Computed values

Q: What does GFN1-xTB (tight binding) give for pyrite-type SiN2 (-2.4% axial strain in the [001] direction) (remark: doubtful)?
A: The mean electron effective mass is 1.68 m_e.

Q: What does rVV10 give for C8H6IN (P-1, No. 2)?
A: The mean electron effective mass is 2.43 m_e.

Q: What does r2SCAN+D3(BJ) give for C10H18 (P21/c, No. 14) (at a pressure of 2 GPa) (remark: doubtful)?
A: The mean electron effective mass is 1.73 m_e.

Task: estimate the PBEsol+D3 result for C5H5BrClN (Pca21, No. 29) (at a pressure of 1 GPa).
Answer: mean electron effective mass 3.95 m_e

Task: estimate the hybrid DFT (HSE06) result for CaIn2SrCl6 (R3, No. 146).
Answer: mean electron effective mass 0.77 m_e

Task: estimate the DFT (r2SCAN) result for Cu4I3Cl (P-43m, No. 215) (-1% biaxial strain parallel to (001)).
Answer: mean electron effective mass 0.21 m_e

Q: What does optB88-vdW give for sodium antimonate (Cmcm, No. 63) (+2% axial strain in the [010] direction)?
A: The mean electron effective mass is 0.46 m_e.

Task: estimate the TASK result for BSe (R-3m) (at 2 GPa).
Answer: mean electron effective mass 0.35 m_e

Q: What does AK13 give for scheelite strontium tungstate (-3% axial strain in the [110] direction) (remark: doubtful)?
A: The mean electron effective mass is 4.33 m_e.

Task: estimate the DFT (r2SCAN) result for tantalum dioxide (I41/a, No. 88) (+1.5% shear, axes [110] and [001]).
Answer: mean electron effective mass 1.41 m_e

Q: What does N12 give for C4H8N3O4As (P1, No. 1) (at a pressure of 1 GPa) (remark: doubtful)?
A: The mean electron effective mass is 4.75 m_e.

Q: What does DFT-PBEsol give for Cu2Ga4S6IBr (P1, No. 1) (at a pressure of 1.5 GPa)?
A: The mean electron effective mass is 0.21 m_e.